formula & space group & system & functional & remark & result \\
\hline
pristine ruthenium (0001) substrate & - & surface Ru atom (bonded to 9 Ru, and to N of the adsorbate; 0.1 Å above the adsorbate-free surface's top heavy atom; one of 4 alike) beside the adsorbed product of the step N2H4 → NH2* + NH2* (N2H4 dissociates at its N-N bond), 0.99 nm⁻² coverage & r2SCAN on r2SCAN+rVV10 geometries & the product may have lower forms & net Bader charge of the ruthenium atom in the ground state 0.14 e; Bader charge on Ru in the core-hole state, including the charge of the hole -0.15 e \\
hydroxyl-covered (0001) face of alpha-Al2O3 bearing 15.3 bridged OH groups per square nanometre & - & Ru atom (in C8H10O2Ru; bonded to 6 C, and to O of the surface) of the adsorbed product of the step Ru(dmbd)(CO)3 → Ru(dmbd)(CO)2* + CO (dmbd = 2,3-dimethylbutadiene), 0.73 nm⁻² coverage & r2SCAN on r2SCAN+rVV10 geometries & the product may have lower forms & net Bader charge of the ruthenium atom in the ground state 0.79 e; Bader charge on Ru in the core-hole state, including the charge of the hole 0.46 e; extra electrons in the adsorbate's Bader volumes with the core hole relative to the ground state (overestimate of charge transfer) 0.14 \\
added Ru atom in a-Ti42Si8N50 & - & optimized from starting points in the largest free-volume pockets, avg. over sites & r2SCAN meta-GGA & a learned potential made the glass & electrons lost by Ru at its resting site (Bader analysis) -0.05 e; Ru Bader volume at the local minimum 18.0 Å3; Ru magmom, relaxed site 0.0 μ_B; nearest-neighbor distance of Ru in the relaxed structure 2.04 Å \\
pristine cobalt (0001) substrate & - & Ru atom (in C8H10O2Ru; bonded to 6 C, and to 2 Co of the surface) of the adsorbed product of the step Ru(dmbd)(CO)3 → Ru(dmbd)(CO)2* + CO* (dmbd = 2,3-dimethylbutadiene), 1.19 nm⁻² coverage & r2SCAN on r2SCAN+rVV10 geometries & the product may have lower forms & net Bader charge of the ruthenium atom in the ground state 0.46 e; Bader charge on Ru in the core-hole state, including the charge of the hole 0.11 e; extra electrons in the adsorbate's Bader volumes with the core hole relative to the ground state (overestimate of charge transfer) 1.00 \\
bare RuAl(110) & - & Ru atom (in O3Ru; bonded to 3 O, and to 2 Ru of the surface) of reacted RuO4 (split into O2Ru (on Al and Ru) and 2 × O (on Al and Ru)), coverage 1.00 per nm² & r2SCAN on r2SCAN+rVV10 geometries & other products may be lower & net Bader charge of the ruthenium atom in the ground state 0.96 e; Bader charge on Ru in the core-hole state, including the charge of the hole 0.62 e; extra electrons in the adsorbate's Bader volumes with the core hole relative to the ground state (overestimate of charge transfer) 1.15 \\
monoclinic HfO2 & P21/c & interstitial Ru, charge 0, atom: Ru with 4 O at 2.08 to 2.11 Å and 3 Hf at 2.46 to 2.84 Å, part of the defect & r2SCAN meta-GGA & - & net Bader charge on Ru in the ground state 0.25 e \\
an extra Ru atom in organosilicate glass (SiCOH) with one methyl group to three Si & - & charge +1, mean over cells' lowest sites & r2SCAN meta-GGA & the glass is a bond-switching model & Ru Bader charge 0.78 e; total spin moment M_tot 3 μ_B \\
single Ru atom on free-standing monolayer 1H-TaS2 with a single Ta vacancy & - & at the relaxed adatom position & rev-vdW-DF2 & - & Ru Bader charge 0.48 e; local magnetic moment on the Ru atom from Hirshfeld partitioning 0.00 μ_B; total spin moment M_tot 0 μ_B; shortest ruthenium–sulfur distance 2.42 Å; shortest ruthenium–tantalum distance 3.27 Å \\
added Ru atom in a-Zr2Al2O7 & - & net charge +1, mean of per-cell minimum-energy sites & r2SCAN meta-GGA & a learned potential made the glass & Ru Bader charge 0.67 e; total spin moment M_tot 1 μ_B \\
added Ru atom in a-Si2N2O & - & charge state 0, averaged over cells & r2SCAN meta-GGA & a learned potential made the glass; the guest binds to a flaw of the glass in some cells & atoms-in-molecules charge of Ru in the pre-migration state -0.09 e; M_tot (initial state of migration) 1.3 μ_B; d_min(Ru–X), X = any atom, migration initial state 2.02 Å; strain energy of the glass in the initial state of migration 2.68 eV \\
TiSi2 (titanium disilicide) & Fddd, orthorhombic & ruthenium interstitial (Ru_{i}) & r2SCAN meta-GGA & - & net Bader charge of ruthenium -2.10 e; magnetic moment on the Ru atom 0.0 μ_B; defect relaxation volume 25.5 Å3; closest Ru-Si contact 2.20 Å; closest Ru-Ti contact 2.55 Å \\
added Ru atom in a-AlN & - & net charge 0, mean of per-cell minimum-energy sites & r2SCAN meta-GGA & a learned potential made the glass & Ru Bader charge -0.57 e; total spin moment M_tot 1.3 μ_B \\
amorphous HfO2 between Ru(0001) electrodes & - & Ru atom (bonded to 1 O at 2.42 Å and 9 Ru at 2.56 to 2.84 Å; in the electrode's outer plane) in a stack & r2SCAN meta-GGA & one small model of the interface; the stack has a lower, rebuilt form & ground-state net Bader charge on the ruthenium atom 0.01 e \\
TaSi2 (tantalum disilicide) & P6_222, hexagonal & Ta-site Ru at a (0001) planar stacking fault (SF), fault vector 1/6[2-1-10] & r2SCAN meta-GGA & - & net atomic charge of Ru from Bader analysis, site nearest the fault plane -0.56 e; nearest-neighbour distance of Ru at the site closest to the fault plane 2.594 Å; Bader charge of Ru far from the fault -0.58 e; distance between Ru and its closest neighboring atom, far from the fault 2.567 Å; defect relaxation volume away from the fault, in the bulk-like region -5.1 Å3 \\
bare (110) face of NiAl & - & Ru atom (in a molecule with no bond to the surface; bonded to 10 C) of intact adsorbed Ru(EtCp)2, 1.08 nm⁻² coverage & r2SCAN on r2SCAN+rVV10 geometries & - & net Bader charge of the ruthenium atom in the ground state 0.56 e \\